Q: What does r2SCAN+rVV10 with HSE06 band edges give for a Cu substitutional on Sb (Cu<sub>Sb</sub>) in orthorhombic Sb<sub>2</sub>Se<sub>3</sub> (#62) (4c Wyckoff site, 5-fold coordinated by selenium at 2.84 Å on average, optimal growth conditions for incorporation, copper and antimony chemical potentials of -0.31 and -0.62 eV relative to the pure elements) (remark: a lower state may be missing; not checked against measurements)?
A: The formation energy in the -4 charge state with the Fermi level at the valence band maximum is 4.78 eV.

Task: estimate the r2SCAN with HSE06 band edges + a polaron self-interaction correction result for an Ag substitutional on Mg (Ag<sub>Mg</sub>) in ordered Mg<sub>0.25</sub>Zn<sub>0.75</sub>Se (#215) (ordered phase of the alloy, optimal growth conditions for incorporation, chemical potentials of -0.18 eV (Ag) and -2.9 eV (Mg) relative to their elemental references) (remark: not checked against measurements).
Answer: formation energy in the 0 charge state with the Fermi level at the valence band maximum 0.69 eV

Q: What does r2SCAN with HSE06 band edges give for a Cd substitutional on Pb (Cd<sub>Pb</sub>) in tetragonal perovskite PbTiO<sub>3</sub> (under the most favourable growth conditions for the dopant, Δμ_Cd = -1.62 eV and Δμ_Pb = -1.59 eV relative to the elemental phases) (remark: not checked against measurements)?
A: The formation energy in the 0 charge state with the Fermi level at the valence band maximum is 0.60 eV and the midgap formation energy is 0.60 eV.

Q: What does r2SCAN+rVV10 with HSE06 band edges + a hydrogenic model with r2SCAN's band mass give for Gd on Ge's site in alpha-GeSe (Pnma) (with chemical potentials relative to the elements of 0 eV for Gd and 0 eV for Ge) (remark: not converged with the cell's size; the guest's 4f shell is frozen; not checked against measurements)?
A: The formation energy in the 0 charge state with the Fermi level at the valence band maximum is -3.14 eV.

Q: What does r2SCAN+rVV10 with HSE06 band edges give for Ge on Ga's site in GaAlSb2 (P-4m2) (an ordered alloy, in the growth that favours it most, with chemical potentials relative to the elements of 0 eV for Ge and -0.41 eV for Ga) (remark: not converged with the cell's size; not checked against measurements)?
A: The formation energy in the 0 charge state with the Fermi level at the valence band maximum is 1.01 eV.

Task: estimate the r2SCAN with HSE06 band edges result for Rh on Li's site in ferroelectric LiTaO3 (R3c) (in the growth that favours it most, with chemical potentials relative to the elements of 0 eV for Rh and -3.09 eV for Li) (remark: not checked against measurements).
Answer: formation energy in the +4 charge state with the Fermi level at the valence band maximum -8.09 eV, formation energy in the +3 charge state with the Fermi level at the valence band maximum -6.90 eV, formation energy in the +2 charge state with the Fermi level at the valence band maximum -5.32 eV, formation energy in the +1 charge state with the Fermi level at the valence band maximum -1.52 eV, formation energy in the 0 charge state with the Fermi level at the valence band maximum 2.21 eV and formation energy in the -1 charge state with the Fermi level at the valence band maximum 6.77 eV

Task: estimate the HSE06 result for an interstitial Ru atom (Ru<sub>i</sub>) in cubic La<sub>2</sub>O<sub>3</sub> (#206) (chemical potentials referenced to the elemental phases) (remark: a lower state may be missing; a hybrid suits this metal reservoir poorly; not checked against measurements).
Answer: formation energy in the 0 charge state with the Fermi level at the valence band maximum 4.01 eV

Task: estimate the r2SCAN+rVV10 with HSE06 band edges result for an interstitial Pt atom (Pt<sub>i</sub>) in AlSb (#216) (dopant-favourable growth limit, μ_Pt − μ_Pt(elemental) = -1.91 eV) (remark: a lower state may be missing; not checked against measurements).
Answer: formation energy in the 0 charge state with the Fermi level at the valence band maximum 2.51 eV, formation energy in the -1 charge state with the Fermi level at the valence band maximum 4.04 eV, formation energy in the -2 charge state with the Fermi level at the valence band maximum 5.44 eV and midgap formation energy 2.51 eV

Q: What does r2SCAN+rVV10 with HSE06 band edges give for a Ti substitutional on Zn (Ti<sub>Zn</sub>) in ordered Mg<sub>0.5</sub>Zn<sub>0.5</sub>Se (#115) (ordered phase of the alloy, optimal growth conditions for incorporation, chemical potentials of -1.02 eV (Ti) and -0.01 eV (Zn) relative to their elemental references) (remark: not checked against measurements)?
A: The formation energy in the +2 charge state with the Fermi level at the valence band maximum is -1.59 eV, the formation energy in the +1 charge state with the Fermi level at the valence band maximum is -0.73 eV, the formation energy in the 0 charge state with the Fermi level at the valence band maximum is 1.13 eV, the formation energy in the -1 charge state with the Fermi level at the valence band maximum is 4.89 eV and the midgap formation energy is 0.74 eV.

Task: estimate the r2SCAN with HSE06 band edges result for Pt on Si's site in ZrSiO4 (I41/amd) (in the growth that favours it most, with chemical potentials relative to the elements of 0 eV for Pt and -7.11 eV for Si) (remark: an unsure finite-size correction; not checked against measurements).
Answer: formation energy in the -4 charge state with the Fermi level at the valence band maximum 20.79 eV

Q: What does r2SCAN with HSE06 band edges give for an Er substitutional on Ga (Er<sub>Ga</sub>) in luzonite-type Ga<sub>0.75</sub>Al<sub>0.25</sub>As (ordered phase of the alloy, optimal growth conditions for incorporation, chemical potentials of -2.62 eV (Er) and 0 eV (Ga) relative to their elemental references) (remark: the defect may not keep this charge in a larger cell; the guest's 4f shell is frozen; not checked against measurements)?
A: The formation energy in the +1 charge state with the Fermi level at the valence band maximum is 2.69 eV and the formation energy in the -1 charge state with the Fermi level at the valence band maximum is 4.45 eV.

Q: What does r2SCAN with HSE06 band edges give for an interstitial Ti atom (Ti<sub>i</sub>) in ordered AlSb<sub>0.125</sub>As<sub>0.875</sub> (#216) (atomically ordered alloy, growth limit most favourable to defect formation, titanium chemical potential of -1.11 eV measured from the element) (remark: a lower state may be missing; not checked against measurements)?
A: The formation energy in the +2 charge state with the Fermi level at the valence band maximum is 0.74 eV, the formation energy in the +1 charge state with the Fermi level at the valence band maximum is 1.30 eV and the midgap formation energy is 2.13 eV.

Q: What does r2SCAN with HSE06 band edges give for a Fe substitutional on C (Fe<sub>C</sub>) in Si<sub>2</sub>CN<sub>4</sub> (#41) (for atomic reservoirs at Δμ(Fe) = -0.31 eV and Δμ(C) = 0 eV, zero being the pure element) (remark: the host itself is unstable; the chemical potentials are unsure; not converged with the cell's size; not checked against measurements)?
A: The formation energy in the +1 charge state with the Fermi level at the valence band maximum is 2.98 eV, the formation energy in the 0 charge state with the Fermi level at the valence band maximum is 4.29 eV, the formation energy in the -1 charge state with the Fermi level at the valence band maximum is 7.53 eV, the formation energy in the -2 charge state with the Fermi level at the valence band maximum is 11.76 eV and the midgap formation energy is 4.29 eV.

Task: estimate the r2SCAN+rVV10 with HSE06 band edges result for a Mo substitutional on Bi (Mo<sub>Bi</sub>) in rhombohedral Bi<sub>2</sub>Se<sub>3</sub> (#166) (under the most favourable growth conditions for the dopant, Δμ_Mo = -0.8 eV and Δμ_Bi = 0 eV relative to the elemental phases) (remark: not checked against measurements).
Answer: formation energy in the +3 charge state with the Fermi level at the valence band maximum 0.90 eV, formation energy in the +2 charge state with the Fermi level at the valence band maximum 0.99 eV, formation energy in the +1 charge state with the Fermi level at the valence band maximum 1.09 eV, formation energy in the 0 charge state with the Fermi level at the valence band maximum 1.31 eV and midgap formation energy 1.31 eV

Task: estimate the HSE06 result for a Sc substitutional on Si (Sc<sub>Si</sub>) in quartz (SiO<sub>2</sub>) (#154) (chemical potentials referenced to the elemental phases) (remark: a hybrid suits this metal reservoir poorly; not checked against measurements).
Answer: formation energy in the +1 charge state with the Fermi level at the valence band maximum 1.50 eV

Task: estimate the HSE06 result for interstitial Cl in Mg3CdTe4 (P-43m) (an ordered alloy, with the pure elements as reservoirs) (remark: a lower state may be missing; the guest may have taken a host atom's site; not checked against measurements).
Answer: formation energy in the +1 charge state with the Fermi level at the valence band maximum -0.98 eV

Task: estimate the r2SCAN+rVV10 with HSE06 band edges + a hydrogenic model with r2SCAN's band mass result for Si on As's site in Al4Sb3As (P-43m) (an ordered alloy, in the growth that favours it most, with chemical potentials relative to the elements of 0 eV for Si and -1.22 eV for As) (remark: not checked against measurements).
Answer: formation energy in the 0 charge state with the Fermi level at the valence band maximum 1.05 eV

Task: estimate the r2SCAN with HSE06 band edges result for Be on Zr's site in HfZrO4 (P21) (an ordered alloy, in the growth that favours it most, with chemical potentials relative to the elements of -4.85 eV for Be and -9.04 eV for Zr) (remark: not checked against measurements).
Answer: formation energy in the +3 charge state with the Fermi level at the valence band maximum 1.58 eV, formation energy in the +2 charge state with the Fermi level at the valence band maximum 2.36 eV, formation energy in the 0 charge state with the Fermi level at the valence band maximum 4.69 eV, formation energy in the -2 charge state with the Fermi level at the valence band maximum 7.04 eV and midgap formation energy 1.34 eV

Task: estimate the r2SCAN+rVV10 with HSE06 band edges + a hydrogenic model with r2SCAN's band mass result for Si on Al's site in Al2SbAs (P-4m2) (an ordered alloy, in the growth that favours it most, with chemical potentials relative to the elements of 0 eV for Si and -0.48 eV for Al) (remark: not checked against measurements).
Answer: formation energy in the 0 charge state with the Fermi level at the valence band maximum 1.33 eV

Task: estimate the r2SCAN with HSE06 band edges result for Sc on Zn's site in MgZn7Se8 (F-43m) (an ordered alloy, on the 4b site with 4 Se neighbours at a mean 2.47 Å, in the growth that favours it most, with chemical potentials relative to the elements of -2.4 eV for Sc and 0 eV for Zn) (remark: not checked against measurements).
Answer: formation energy in the +1 charge state with the Fermi level at the valence band maximum -0.69 eV, formation energy in the -1 charge state with the Fermi level at the valence band maximum 4.79 eV and midgap formation energy 0.56 eV

Q: What does r2SCAN with HSE06 band edges give for a Pd substitutional on Ga (Pd<sub>Ga</sub>) in ordered Ga<sub>0.75</sub>Al<sub>0.25</sub>P (#215) (ordered phase of the alloy, optimal growth conditions for incorporation, chemical potentials of -0.74 eV (Pd) and -0.68 eV (Ga) relative to their elemental references) (remark: not checked against measurements)?
A: The formation energy in the +1 charge state with the Fermi level at the valence band maximum is 1.88 eV, the formation energy in the 0 charge state with the Fermi level at the valence band maximum is 2.34 eV, the formation energy in the -1 charge state with the Fermi level at the valence band maximum is 3.43 eV, the formation energy in the -2 charge state with the Fermi level at the valence band maximum is 4.86 eV, the formation energy in the -3 charge state with the Fermi level at the valence band maximum is 7.03 eV and the midgap formation energy is 2.29 eV.

Task: estimate the r2SCAN with HSE06 band edges result for a Ru substitutional on Sc (Ru<sub>Sc</sub>) in cubic Sc<sub>2</sub>O<sub>3</sub> (#206) (8a site, 6-fold coordinated by O, average neighbour distance 2.12 Å, at the chemical potentials giving the lowest formation energy, μ_Ru = 0 eV and μ_Sc = -6.96 eV referenced to the elements) (remark: not checked against measurements).
Answer: formation energy in the +2 charge state with the Fermi level at the valence band maximum -4.08 eV, formation energy in the +1 charge state with the Fermi level at the valence band maximum -2.12 eV, formation energy in the 0 charge state with the Fermi level at the valence band maximum 0.79 eV, formation energy in the -1 charge state with the Fermi level at the valence band maximum 4.48 eV, formation energy in the -2 charge state with the Fermi level at the valence band maximum 9.97 eV and formation energy in the -3 charge state with the Fermi level at the valence band maximum 15.30 eV

Task: estimate the r2SCAN with HSE06 band edges result for a C substitutional on Zn (C<sub>Zn</sub>) in cubic ZnSe (under the most favourable growth conditions for the dopant, Δμ_C = 0 eV and Δμ_Zn = -1.7 eV relative to the elemental phases) (remark: not checked against measurements).
Answer: formation energy in the -1 charge state with the Fermi level at the valence band maximum 6.27 eV and formation energy in the -2 charge state with the Fermi level at the valence band maximum 8.51 eV

Task: estimate the r2SCAN with HSE06 band edges result for a Ba substitutional on In (Ba<sub>In</sub>) in ZnInGaO<sub>4</sub> (#160) (under the most favourable growth conditions for the dopant, Δμ_Ba = -5.24 eV and Δμ_In = -2.98 eV relative to the elemental phases) (remark: not converged with the cell's size; not checked against measurements).
Answer: formation energy in the +1 charge state with the Fermi level at the valence band maximum 3.27 eV